First-principles data

At the transition-state theory on r²SCAN+rVV10 level, a single Fe adatom on the Pt(111) surface (remark: this method missed its lab check on barriers) shows a rate per path of hopping in the easiest direction (25 °C) of 4.2e+08 s⁻¹, a rate per path of hopping in the easiest direction (100 °C) of 2.6e+09 s⁻¹, a rate per path of hopping in the easiest direction (250 °C) of 2e+10 s⁻¹ and a rate per path of hopping in the easiest direction (400 °C) of 6.3e+10 s⁻¹.